compound, space group, method, elastic stiffness coefficient c33 [GPa], elastic stiffness coefficient c44 [GPa], Poisson's ratio ν_H in the Hill approximation, estimated Vickers hardness (empirical correlation) [GPa], longitudinal wave speed c_L in a polycrystal [km s⁻¹], isotropic aggregate V_S [km s⁻¹]
Al1 Ga1 N2, P3m1, GGA-PBEsol, 383.2, 97.60, 0.258, 17.06, 8.553, 4.882